With r²SCAN+rVV10, we obtain for germanium carbide (GeC) in Immm an atomic volume of 16.1 A^3/atom.
Calculations on ZrMo₂O₇ in Pc with r²SCAN+rVV10 yield an atomic volume of 11.8 A^3/atom.
With r²SCAN, we obtain for Sr3MgIrO6 in R-3c an atomic volume of 13.5 A^3/atom.
Calculations on RaFe2O3(OH)2·9H2O in P-1 with r²SCAN+U+rVV10 yield an atomic volume of 8.9 A^3/atom.
Calculations on La₂PdS₅ in I4/mmm with r²SCAN+rVV10 yield an atomic volume of 21.2 A^3/atom.
With r²SCAN+U, we obtain for Fe₂V₂O₇ in Fdd2 an atomic volume of 13.1 A^3/atom.
Calculations on Tl4O(CO3) in C2/m with r²SCAN yield an atomic volume of 22.5 A^3/atom.
Calculations on CoIr₃ in I4/mmm with r²SCAN yield an atomic volume of 13.6 A^3/atom.
Calculations on Bi₅Au₂S₃ in Cmmm (spin-paired calculation) with r²SCAN+rVV10 yield an atomic volume of 25.6 A^3/atom.
Calculations on BaCo₂GeO₆ in P6₃/m (spin-paired calculation) with r²SCAN+U yield an atomic volume of 13.0 A^3/atom.
Calculations on SrSc₂SiO₆ in P2₁/c with r²SCAN yield an atomic volume of 13.2 A^3/atom.
With r²SCAN+rVV10, we obtain for CuTiTeO₅ in Pmma an atomic volume of 11.7 A^3/atom.